First-principles data

When the etch step (*O)2GeF2 + H2O(g) → (*O)GeF2(OH) + *OH (H2O breaking the Ge-O back bond; once the site has reacted with 1 HF; Ge in place of the reacting Si atom) on SiO2(101) surface in the α-cristobalite phase with a silanol number of 4.9 OH/nm² (single silanols) (A_cell = 1.63 nm²) is calculated with r2SCAN+rVV10 (remark: this method missed its lab check on barriers), the activation barrier (from the adsorbed state) is 0.66 eV, the transition-state energy (relative to the separated reactants) is 0.00 eV, the reverse barrier is 0.18 eV and the overall barrier (largest rise from any state to a later one) is 0.66 eV.